Calculated properties

DFT (PBE) run on SnSSe, two-dimensional structure (remark: doubtful) finished: ionization potential = 6.07 eV
SevenNet-0 (machine-learned potential) run on CoNi2Ge6 [I4/mmm] finished: lowest optical phonon at the zone centre (negative if imaginary) = 58.94 cm⁻¹